Simulation summary

At the Boltzmann equation in PET-MAD, on a structure that the potential relaxed and DFT didn't level, KZnAs in P63/mmc (temperature: 300) shows a coherence (tunnelling) conductivity normalised to total κL at room temperature (BTE, MLIP force constants) of 2 %, a 4ph share of the total scattering rate of heat-carrying phonons at room temperature (phonon BTE with an ML potential) of 16 % and a phonon MFP at 50% of cumulative κL at room temperature from the Boltzmann transport equation with an MLIP of 21.0 nm.
At the Boltzmann equation in PET-MAD, on a structure that the potential relaxed and DFT didn't level, LaYO3 in Cm, no. 8 (temperature: 300) shows a coherence (tunnelling) conductivity normalised to total κL at room temperature (BTE, MLIP force constants) of 16 %, a 4ph share of the total scattering rate of heat-carrying phonons at room temperature (phonon BTE with an ML potential) of 8 %, a phonon MFP at 50% of cumulative κL at room temperature from the Boltzmann transport equation with an MLIP of 23.9 nm, a 300 K lattice thermal conductivity (LTC) along a from the Peierls–Boltzmann equation using a machine-learned potential of 3.26 W/m·K, a κph,b (300 K, MLIP + BTE) of 3.88 W/m·K and a c-axis phonon thermal conductivity κph at room temperature (Boltzmann transport equation, MLFF) of 3.08 W/m·K.
At the Boltzmann equation in PET-MAD, on a structure that the potential relaxed and DFT didn't level, Na2Ti2TeO8 in C2/m, no. 12 (temperature: 300) shows a coherence (tunnelling) conductivity normalised to total κL at room temperature (BTE, MLIP force constants) of 8 %, a 4ph share of the total scattering rate of heat-carrying phonons at room temperature (phonon BTE with an ML potential) of 8 % and a phonon MFP at 50% of cumulative κL at room temperature from the Boltzmann transport equation with an MLIP of 17.7 nm.